Q: What does DFT-PBEsol give for PdAuInSb (space group P3m1)?
A: The density is 10.70 g/cm³, the average nearest-neighbor distance ⟨dNN⟩ is 2.744 angstrom, the unit-cell edge length a is 4.168 angstrom, the c is 5.572 angstrom and the avg. NN distance at the Pd site (8 neighbors) is 2.748 angstrom.

Task: estimate the AM05 result for cubic BAs.
Answer: calculated E_gap 1.1 eV
Measurements on it find a band gap of 1.82 eV (zincblende).

Q: What does PET-MAD-S 1.6 (machine-learned potential) give for LuLi (space group Pm-3m)?
A: The bulk modulus B0 is 51 GPa.

Task: estimate the DFT-PBEsol result for rock-salt ScSb (space group Fm-3m).
Answer: Hill shear modulus 38.03 GPa, VRH Young's modulus 96.96 GPa, elastic tensor component C11 168.7 GPa, elastic tensor component C12 23.31 GPa, elastic tensor component C44 23.89 GPa and highest Γ-point phonon frequency of the simulation cell 220.9 cm-1